DFT results

Formula & Space group & System & Theory & Remark & Lowest phonon frequency (over a small supercell's wavevectors without the translations, negative if imaginary, at 14% shear strain) [THz] & Lowest phonon frequency (over a small supercell's wavevectors without the translations, negative if imaginary, at 24.5% shear strain) [THz] \\
\hline
RuSi & Pm3̄m & in shear on (110) along [001], other stresses relaxed & DFT (r2SCAN) & past the first instability in r2SCAN & -2.34 & -4.61 \\